When the band of the antisymmetric C-H stretch of CH3 bonded to N (mixed with the C-H stretch of CH3 bonded to N; the 3rd highest in wavenumber of 3 such; 2 modes per cell) at the reacting site after the step Hf(NMe2)4 → Hf(NMe2)3* + NMe2* on Ru(0001)-(2×2)-O (hcp hollow, 1/4 ML) (1.0 nm² supercell) is calculated with GGA-PBEsol (remark: not checked against measurements; the product may have lower forms), the infrared intensity (per cell, field normal to the surface) is 6.7 km/mol.

When the band of the antisymmetric deformation of CH3 bonded to C (3 modes per cell) at the reacting site before the step O-H* + (O)2Hf(NEtMe)2* → (O)3Hf(NEtMe)* + HNEtMe (earlier: Hf(NEtMe)4 binds at O-H and loses NEtMe as HNEtMe, then the grafted group loses NEtMe as HNEtMe to another O-H) on amorphous SiO2 with 4.1 OH per nm² (1.5 nm² cell) is calculated with rev-vdW-DF2 (remark: not checked against measurements; one small patch, and a learned potential made the glass), the infrared intensity (per cell, field normal to the surface) is 2.6 km/mol.

When the band of the Si-N stretch of NH bonded to Hf and Si (one mode per cell) at the reacting site after the step N-H* + Hf(NEtMe)4 → N-Hf(NEtMe)3* + HNEtMe on β-Si3N4(0001) with 6.0 NH2 and 6.0 NH per nm² (1.5 nm² cell) is calculated with GGA-PBEsol (remark: not checked against measurements; the product may have lower forms), the infrared intensity (per cell, field normal to the surface) is 9.4 km/mol.

We ran r2SCAN+rVV10 on the band of the Si-H stretch of SiH bonded to two Ge and Si (one mode per cell) at the reacting site after the step BH3(g) → BH2* + H* (at the two atoms of one dimer (bare Si and bare Si)) on clean Si0.5Ge0.5(001)-2×1 (2.5 nm² supercell) (remark: not checked against measurements; the product may have lower forms) and found that its infrared intensity (per cell, field normal to the surface) is 7.7 km/mol.

When the band of the bend of CH bonded to two C and Ru (the 6th highest in wavenumber of 6 such; 5 modes per cell) at the reacting site after the step O-H* + RuCp2 → O-Ru(C5H5)* + CpH on hydroxylated (-111) surface of monoclinic HfO2 with 2.3 terminal OH/nm² and 2.3 bridging OH/nm² (1.3 nm² supercell) is calculated with GGA-PBEsol (remark: not checked against measurements; the product may have lower forms), the infrared intensity (per cell, field normal to the surface) is 24 km/mol.

We ran r2SCAN+rVV10 on the band of the antisymmetric N-H stretch of NH2 bonded to Hf and Si (one mode per cell) at the reacting site after the step N-H* + HfCl4 → N-HfCl3* + HCl on Si(100)-(2×1) with 0.5 ML NH2 and 0.5 ML H (one of each on every dimer, NH2 all on one side of the row) (1.2 nm² supercell) (remark: not checked against measurements; the product may have lower forms) and found that its infrared intensity (per cell, field normal to the surface) is 0.4 km/mol.

When the band of the antisymmetric N-H stretch of weakly hydrogen-bonded NH2 bonded to Ga (one mode per cell) at the reacting site after the step N-H* + HfCl4 → N-HfCl3* + HCl on (NH2 + H)/GaN(10-10) at full coverage (one NH2 atop each surface Ga, one H atop each surface N) (1.0 nm² supercell) is calculated with rev-vdW-DF2 (remark: not checked against measurements; the product may have lower forms), the infrared intensity (per cell, field normal to the surface) is 0.0 km/mol.

We ran r2SCAN+rVV10 on the band of the umbrella of CH3 bonded to C (mixed with the wag of CH2 bonded to C and O; 3 modes per cell) at the reacting site after the step O-H* + Si(OEt)4 → O-Si(OEt)3* + EtOH on amorphous InGaZnO4 surface carrying 6.9 × 10¹⁴ OH/cm² (1.2 nm² supercell) (remark: not checked against measurements; one small patch, and a learned potential made the glass; the product may have lower forms) and found that its infrared intensity (per cell, field normal to the surface) is 1.4 km/mol.

When the band of the bend of OH bonded to two Al (mixed with the bend of OH bonded to two Al and Ti; the 2nd highest in wavenumber of 3 such; one mode per cell) at the reacting site after the step O-SiMe3* + TiCl4 → O-TiCl3* + SiMe3Cl (earlier: SiMe3(NMe2) binds at O-H and loses NMe2 as HNMe2) on hydroxylated α-Al2O3(0001) with a bridging OH density of 15.3 nm⁻² (1.4 nm² supercell) is calculated with rev-vdW-DF2 (remark: not checked against measurements; the product may have lower forms; less sure, as it couples to atoms that were held), the infrared intensity (per cell, field normal to the surface) is 17 km/mol.

When the band of the antisymmetric deformation of CH3 bonded to C (2 modes per cell) at the reacting site after the step EtSH → SEt* + H* (EtSH dissociates at a bond to H) on clean Cu(111) (0.9 nm² supercell) is calculated with GGA-PBEsol (remark: not checked against measurements; the product may have lower forms), the infrared intensity (per cell, field normal to the surface) is 7.1 km/mol.

When the band of the Si-C stretch of CH3 bonded to Si (one mode per cell) at the reacting site before the step Cl* + SiMe3* → SiMe3Cl (earlier: SiMe3Cl dissociates at its bond to Cl) on clean Mo(110) (1.1 nm² supercell) is calculated with r2SCAN+rVV10 (remark: not checked against measurements), the infrared intensity (per cell, field normal to the surface) is 2.1 km/mol.

When the band of the symmetric Hf-N stretch of N bonded to two C and Hf (one mode per cell) at the reacting site after the step O-H* + Hf(NMe2)4 → O-Hf(NMe2)3* + HNMe2 on hydroxylated MgO(111), with 13.1 bridging OH per nm² (0.9 nm² cell) is calculated with rev-vdW-DF2 (remark: not checked against measurements; the product may have lower forms; less sure, as it couples to atoms that were held), the infrared intensity (per cell, field normal to the surface) is 2.2 km/mol.

When the band of the antisymmetric P-H stretch of PH2 bonded to Si (one mode per cell) at the reacting site after the step PH3(g) → PH2* + H* (at the two atoms of one dimer (bare Si and bare Si)) on clean Si0.75Ge0.25(001)-2×1 (2.4 nm² cell) is calculated with rev-vdW-DF2 (remark: not checked against measurements; the product may have lower forms), the infrared intensity (per cell, field normal to the surface) is 3.3 km/mol.

When the band of the antisymmetric C-H stretch of CH3 bonded to C (4 modes per cell) at the reacting site after the step Ru(dmbd)(CO)3 → Ru(dmbd)(CO)2* + CO* (dmbd = 2,3-dimethylbutadiene) on bare Al(111) (1.1 nm² cell) is calculated with r2SCAN+rVV10 (remark: not checked against measurements; the product may have lower forms), the infrared intensity (per cell, field normal to the surface) is 5.2 km/mol.

We ran rev-vdW-DF2 on the band of the S-H stretch of weakly hydrogen-bonded SH bonded to Ge (3 modes per cell) on Ge(100)-(2×1) with 0.5 ML SH and 0.5 ML H (one of each on every dimer, SH all on one side of the row) (1.3 nm² supercell) (remark: not checked against measurements) and found that its infrared intensity (per cell, field normal to the surface) is 0.3 km/mol.

When the band of the bend of CH bonded to two C and Ru (mixed with the C-C stretch of CH bonded to two C and Ru; the highest in wavenumber of 6 such; 2 modes per cell) at the reacting site after the step RuCp2 → Ru(C5H5)* + C5H5* on bare Ir(111) (1.0 nm² cell) is calculated with rev-vdW-DF2 (remark: not checked against measurements; the product may have lower forms), the infrared intensity (per cell, field normal to the surface) is 0.0 km/mol.

We ran GGA-PBEsol on the band of the bend of OH bonded to Mo and Si (the lower in wavenumber of 2 such; one mode per cell) at the reacting site after the step O-H* + MoO2Cl2 → O-MoO2Cl* + HCl on 4H-SiC(0001), with one OH on each top Si atom (1.0 nm² cell) (remark: not checked against measurements; an idealized termination; the product may have lower forms) and found that its infrared intensity (per cell, field normal to the surface) is 23 km/mol.